First-principles data

monoclinic CdHgZn2Te3Se (#8) by PET-OMat-S (machine-learned potential) -> bulk elastic modulus 40 GPa
tetragonal Ti2FeIr2CuGa2 (#115) by MACE-MPA-0 (machine-learned potential) -> bulk elastic modulus 185 GPa
BeAl2SiAs4 (I-42m) by DFT (PBEsol) -> bulk elastic modulus 76 GPa
tetragonal TiIr2Al (#139) by HSE06 hybrid DFT -> bulk elastic modulus 260 GPa
NaCdClBr2 (P21/m) by MACE-MPA-0 (machine-learned potential) -> bulk elastic modulus 14 GPa
Ta2Li (P21/m) by DFT (PBEsol) -> bulk elastic modulus 80 GPa
monoclinic Bi4P2Se3S (#8) by PET-OMAD-S (machine-learned potential) -> bulk elastic modulus 38 GPa
Hg5S2Se2Te (R3m) by DFT (PBEsol) -> bulk elastic modulus 51 GPa
HfZrSe2Te2 (C2/m) by rVV10 -> bulk elastic modulus 30 GPa
monoclinic Al2BiAsTe4 (#10) by PET-OMat-S (machine-learned potential) -> bulk elastic modulus 45 GPa
tetragonal Ti2ZnGa (#123) by HSE06 hybrid DFT -> bulk elastic modulus 122 GPa
tetragonal Ca4Se3Te (#139) by DFT (PBEsol) -> bulk elastic modulus 48 GPa
orthorhombic Sc2InN3 (#71) by DFT (PBEsol) -> bulk elastic modulus 200 GPa
rhombohedral Cr3MoRu2 (#166) by MACE-MPA-0 (machine-learned potential) -> bulk elastic modulus 320 GPa
triclinic Mg2Hg4Te3Se3 (#1) by PET-OMat-S (machine-learned potential) -> bulk elastic modulus 38 GPa
tetragonal MgAg2Cu (#139) by HSE06 hybrid DFT -> bulk elastic modulus 82 GPa
tetragonal TiSiO4 (#119) by PET-OMAD-S (machine-learned potential) -> bulk elastic modulus 112 GPa
trigonal Cd6Be2Se5Te3 (#156) by PET-OMat-S+D3(BJ) (machine-learned potential) -> bulk elastic modulus 48 GPa
Sc3Ru2Al (P4/mmm) by PET-OMat-S (machine-learned potential) -> bulk elastic modulus 108 GPa
orthorhombic Ti3VNiZn (#44) by DFT (PBEsol) -> bulk elastic modulus 147 GPa
monoclinic Sr4TeSI2 (#10) by PET-OMat-S (machine-learned potential) -> bulk elastic modulus 25 GPa
monoclinic Cd5HgSe2Te4 (#5) by PET-MAD-S 1.6+D3(BJ) (machine-learned potential) -> bulk elastic modulus 43 GPa
tetragonal Y3Zn (#123) by PET-OMat-S (machine-learned potential) -> bulk elastic modulus 43 GPa
TaAu2Al (P63/mmc) by DFT (PBEsol) -> bulk elastic modulus 180 GPa